Computed values

Within PBEsol+SOC, rhombohedral lithium magnesium oxide (Li3MgO) (R-3m) is found to have a density of states within about 0.4 eV of the Fermi level of 0.408 states/eV per atom.
Within r2SCAN+D4, the orthorhombic GaAlNAs(100) surface (Pmn2_1) (5.2 Å thick film) is found to have an ionization energy of 5.3 eV.
The point defect Te_Se (site 4 of 4) in monoclinic BaGe3Se4 (Pm) (1 in every 16 substituted) was studied in PBEsol (remark: doubtful: the cells may differ in a second way, such as a distortion that only some of them made, so their differences needn't come from the stated change), where its mean distance from the doped site to its 3 nearest neighbours equals 2.811 Å and its change in volume per atom equals 2.091 %.
Within r2SCAN, the neutral point defect v_Ag (site 2 of 2) in orthorhombic CaAg2TeSe4 (Imma) (32-atom supercell) is found to have a mean outward shift of the defect site's first shell of neighbours of 0.069 Å and a largest shift of a host atom of 0.087 Å.
Within r2SCAN, rhombohedral titanium gallium nitride (Ti2GaN) (R3m) is found to have a lattice constant a of 2.984 Å, a lattice constant c of 20.09 Å, a density of 5.771 g/cm³, a mean distance to the nearest neighbour of 2.249 Å and a shortest distance between two atoms of 2.067 Å. Experiment gives Ti2GaN (P63/mmc) a density of 5.75 g/cm³ (theoretical density from lattice parameters).
The point defect Pb_In (site 1 of 2) in trigonal scandium indium gallium nitride (ScIn4GaN6) (P3) (1 in every 12 substituted) was studied in r2SCAN, where its lattice constant a equals 6.052 Å, its lattice constant c equals 5.604 Å, its mean distance from the doped site to its 4 nearest neighbours equals 2.234 Å and its change in volume per atom equals 1.333 %.
Within rev-vdW-DF2, a sheet of Sb3Se4 (C2/m) (1 layer) (remark: doubtful: it relaxed to a cell whose proportions differ from the given one's by over 8%) is found to have a cleavage energy of 0.3 J/m2.
Within PET-OMat-S (machine-learned potential), monoclinic intermetallic Ir10CoNi (Cm) is found to have a volume of 14 Å³/atom.